First-principles data

- tetragonal ordered Ba0.75Ca0.25S (space group P4/mmm), on the lattice of Ba3CaSe4: PET-OMat-S (machine-learned potential) bulk modulus 25 GPa
- cubic NbIrSi (space group F-43m), on the lattice of NbIrGe: PBEsol bulk modulus 189 GPa
- tetragonal Be2Hg2ZnTe5 (space group I-4m2): PBEsol bulk modulus 50 GPa
- trigonal Zr3Co2NiSi3 (space group P3m1): MACE-MPA-0 (machine-learned potential) bulk modulus 134 GPa